CGe5 (space group P3m1) by r2SCAN -> ρ 5.408 g/cm³, mean nearest-neighbor separation 2.225 Å, unit cell dimension a 3.779 Å, lattice constant c 9.314 Å, mean distance d_avg of the 4 nearest atoms from the C site 2.190 Å